{"compound": "isolated slab with 8 metal-atom layers built from bulk P21/c ZrO2 in the (011) orientation", "system": "with 1 H2O taken up on each face per 38 Å² cell", "method": "LDA on r²SCAN+rVV10 geometries", "remark": "not checked against measurements; sensitive to the arrangement of H", "magnitude of the difference between its faces' vacuum levels [eV]": 0.00}
{"compound": "free-standing (110) slab of polar orthorhombic (Pca21) HfO2 with 8 cation layers", "system": "polar axis c, with 1 HCl taken up on each face per 36 Å² cell", "method": "LDA on r²SCAN+rVV10 geometries", "remark": "not checked against measurements; sensitive to the arrangement of H", "magnitude of the difference between its faces' vacuum levels [eV]": 0.00}
{"compound": "isolated slab with 8 metal-atom layers built from bulk P21/c Hf0.5Zr0.5O2 in the (-101) orientation", "system": "Hf and Zr in alternate planes, with 1 HF taken up on each face per 35 Å² cell", "method": "r²SCAN on r²SCAN+rVV10 geometries", "remark": "not checked against measurements; sensitive to the arrangement of H", "magnitude of the difference between its faces' vacuum levels [eV]": 0.00}